Calculated properties

r²SCAN run on Mg guest atoms at the symmetric (10-13)[1-210] tilt boundary of hcp Ru, 1.5 at/nm² of solute (remark: this method missed its lab check) finished: segregation energy from its most stable site in bulk Ru (negative if bound) (most stable site) = -0.66 eV